Computed values

| compound | symmetry | case | method | remark | result |
|---|---|---|---|---|---|
| PdPtCo₂ | P4/mmm, No. 123 | - | DFT-PBEsol | without LO-TO splitting | highest zone-center phonon frequency 234 cm⁻¹ |
| AuBa₂As | Fm3̄m, No. 225 | - | vdW-DF | - | lowest optical phonon at the zone centre (negative if imaginary) 64.24 cm⁻¹ |
| Cu2CdSnS2Te2 | Fmm2 | at 2 GPa | MACE-MPA-0 (machine-learned potential) | without LO-TO splitting | highest zone-center phonon frequency 287 cm⁻¹ |
| Pt₂TaS₃TeSe₂ | Cm, No. 8 | - | r2SCAN+D3(BJ) | - | density 8.174 g/cm³; mean distance to the nearest neighbour 2.440 Å; lattice constant a 13.27 Å; lattice constant b 3.566 Å; lattice constant c 8.535 Å; β of the conventional cell 106.5 ° |
| AlInCaS₄ | Cmcm, No. 63 | - | DFT-PBEsol | - | static dielectric constant 11.3 |
| CdPb₂SSe₂ | Imm2, No. 44 | - | PET-MAD-S 1.6 (machine-learned potential) | - | volume 26.3 Å³ per atom |
| full-Heusler TaFe2Al | Fm-3m | +0.8% biaxial strain in the (110) plane | DFT-HSE06 | - | calculated band gap 1.69 eV |
| AuPS₂ | Pm, No. 6 | -1% biaxial strain in the (100) plane | rVV10 | - | calculated smallest direct gap 0.689 eV |
| D019 GaFe₃ | P6₃/mmc, No. 194 | +1.6% biaxial strain in the (10-10) plane | PET-OMat-S (machine-learned potential) | - | lowest optical phonon at the zone centre (negative if imaginary) 112.2 cm⁻¹ |
| SnGeSe₄ | C2/m, No. 12 | - | rVV10 | - | shear modulus (Hill average) 13.72 GPa; Young's modulus (Hill average) 36.59 GPa; Poisson's ratio (Hill average) 0.334 |
| GaRbGeCl₆ | P312, No. 149 | - | MACE-MPA-0 (machine-learned potential) | - | elastic constant C44 4.62 GPa; highest zone-centre vibration of the computed cell 273.0 cm⁻¹; Poisson's ratio (Hill average) 0.349; longitudinal speed of sound in a polycrystal 2.889 km/s; transverse speed of sound in a polycrystal 1.392 km/s; elastic Debye temperature 145.8 K |
| ZrLaBa₂O₆ | C2/m, No. 12 | at 12 GPa | DFT-PBEsol | - | volume 15.0 Å³ per atom |
| LaScNi2 | Amm2 | - | PBEsol+DMFT | - | calculated band gap 0.00 eV |
| Na₂Cs₂STe | P4mm, No. 99 | - | PET-OMat-S (machine-learned potential) | without LO-TO splitting | highest zone-center phonon frequency 185 cm⁻¹ |
| LuAlTa2O8 | P2/m | - | revPBE0 | - | calculated band gap 4.76 eV |
| CaBaGe₂O₆ | Fm3̄m, No. 225 | - | rigid-ion Morse (force field) | without LO-TO splitting | highest zone-center phonon frequency 884 cm⁻¹ |
| In₇PSb₆ | I4̄m2, No. 119 | - | PET-OMAD-S (machine-learned potential) | - | formation energy -0.07 eV per atom |
| Ga₂In₃P₂Sb₃ | C2, No. 5 | - | B1WC | - | calculated smallest direct gap 0.806 eV |
| W₃Nb | Fm3̄m, No. 225 | - | LAK | - | calculated band gap 0.00 eV |
| ZnHg₂PbS₄ | I4̄2m, No. 121 | - | PET-OMAD-S (machine-learned potential) | - | shear modulus (Hill average) 5.60 GPa; Young's modulus (Hill average) 16.23 GPa; elastic constant C11 71.92 GPa; elastic constant C12 54.23 GPa; elastic constant C13 49.49 GPa; elastic constant C33 50.61 GPa |
| Ra₄AsP₃H₄ | R3m, No. 160 | - | DFT-r2SCAN | without LO-TO splitting | highest zone-center phonon frequency 2218 cm⁻¹ |
| Ir2Cu2Ag | C2/m | - | PET-OMat-S (machine-learned potential) | - | volume 14.2 Å³ per atom |
| Pt₄Cr | I4/m, No. 87 | - | r2SCAN+SOC | not the ground state | net magnetic moment 0.59 μB per atom |
| Ti₂Mg₃ | R3̄m, No. 166 | - | DFT-PBEsol | - | elastic constant C33 135.3 GPa; elastic constant C44 18.64 GPa; Poisson's ratio (Hill average) 0.333; longitudinal speed of sound in a polycrystal 5.666 km/s; transverse speed of sound in a polycrystal 2.836 km/s; elastic Debye temperature 350.8 K |